DFT results

- amorphous Si0.554N0.446:H (35 at.% H, ρ = 2.274 g/cm³): r2SCAN (remark: a learned potential made the glass) low-frequency dielectric constant 7.09
- amorphous Ge26Se60Te14: r2SCAN (remark: a learned potential made the glass) low-frequency dielectric constant 10.1